{"formula": "orthorhombic TiSn3O8", "sg": "Immm, no. 71", "case": "H interstitial", "xc": "r2SCAN with HSE06 band edges", "remark": "further charges may be stable", "(+/0) thermodynamic transition level above the valence band edge [eV]": 3.10, "(+/0) thermodynamic transition level below the conduction band edge [eV]": 0.66}
{"formula": "Sr3Ir4Ga4", "sg": "I-43m", "case": "dilute Cu solute", "xc": "DFT-r2SCAN", "remark": "it replaces Ir; with a chemical potential of -0.78 eV for the replaced atom", "ΔH_sol (elemental solute reference) [eV]": -0.18}
{"formula": "tetragonal La5Sn3", "sg": "I4/mcm, no. 140", "case": "(100) facet, top layer La, then Sn", "xc": "DFT-r2SCAN", "outward displacement of the outermost La atoms relative to the slab centre [Å]": -0.28}
{"formula": "rhombohedral NaErS2", "sg": "R-3m, no. 166", "case": "S monovacancy, under the most favorable growth conditions for the defect", "xc": "r2SCAN with HSE06 band edges", "remark": "further charges may be stable", "ΔH_f (E_F = E_VBM + E_g/2) [eV]": -0.31}
{"formula": "TbHo3S6", "sg": "P21/m", "case": "Cl on S's site, site 2e at 0.81 0.25 0.25", "xc": "DFT-HSE06", "remark": "4f levels left out", "(+/0) thermodynamic transition level above the valence band edge [eV]": 1.86, "(+/0) thermodynamic transition level below the conduction band edge [eV]": 0.04}
{"formula": "tetragonal UMn2Ge2", "sg": "I4/mmm, no. 139", "case": "(001) facet, top layer U, then Ge and, on the other side, top layer Ge, then Mn", "xc": "DFT-r2SCAN", "surface energy averaged over both terminations [J m⁻²]": 1.66, "mean tensile surface stress τ (in-plane average) [N/m]": -0.2}
{"formula": "monoclinic C4H5LiO2", "sg": "C2/c, no. 15", "case": "(40-1) facet, top layer H (out of H2C), then HC (out of H2C) and LiH2C2O, from the bulk band edges", "xc": "r2SCAN+rVV10", "electron affinity [eV]": 2.3}
{"formula": "monoclinic BiGaIr2S6", "sg": "P2_1/m, no. 11", "case": "antisite Ir on the Ga sublattice", "xc": "r2SCAN with HSE06 band edges", "remark": "further charges may be stable", "(3-/4-) thermodynamic transition level above the valence band edge [eV]": 1.48, "(3-/4-) thermodynamic transition level below the conduction band edge [eV]": 0.17}
{"formula": "hexagonal Po2Se", "sg": "P6_3mc, no. 186", "xc": "r2SCAN+rVV10", "calculated energy band gap of an isolated layer [eV]": 1.04, "calculated minimum direct band gap of the monolayer [eV]": 1.07}
{"formula": "Sr5Cu2O8", "sg": "I4/mmm", "case": "(110) surface, ending in half a plane of Sr over 4 O, from the bulk band edges", "xc": "DFT-HSE06", "remark": "The ionisation energy lies outside the usual range, so it may be wrong", "valence band maximum below the vacuum level [eV]": 1.5}
{"formula": "Rb2PbCr2O8", "sg": "R-3m", "case": "(01-12) surface, ending in O over Rb, from the bulk band edges", "xc": "DFT-r2SCAN", "electron affinity [eV]": 3.6}
{"formula": "tetragonal CuIn2PSe2", "sg": "I-4m2, no. 119", "case": "neutral Se monovacancy, under selenium-rich conditions", "xc": "r2SCAN+rVV10", "E_f (unrelaxed) [eV]": 3.59, "total moment difference (final − initial) [μB]": 0.0}
{"formula": "tetragonal K2Mg2AsP", "sg": "P4mm, no. 99", "case": "O at the As position, under the most favorable growth conditions for the defect", "xc": "r2SCAN+rVV10 with HSE06 band edges", "charge-state +1 formation energy (E_F at the VB maximum) [eV]": 0.41, "charge-state 0 formation energy (E_F at the VB maximum) [eV]": 2.08, "charge-state -1 formation energy (E_F at the VB maximum) [eV]": 4.61}
{"formula": "orthorhombic PrRe4Si2", "sg": "Cmmm, no. 65", "case": "(010) facet, top layer a half layer of Pr, then Si", "xc": "DFT-r2SCAN", "outward displacement of the outermost Pr atoms relative to the slab centre [Å]": -0.34}
{"formula": "α-CaAlF5", "case": "Ti at the Al position", "xc": "r2SCAN with HSE06 band edges", "full width at half maximum of the emission band at 300 K for hole capture at charge 0 [eV]": 0.87}
{"formula": "sapphire (Al2O3)", "case": "defect pair of Ti at the Al position and Zn at the Al position", "xc": "DFT-HSE06", "remark": "shallow levels aren't counted", "highest stable charge state [e]": 2, "lowest charge at which the defect is stable [e]": -2}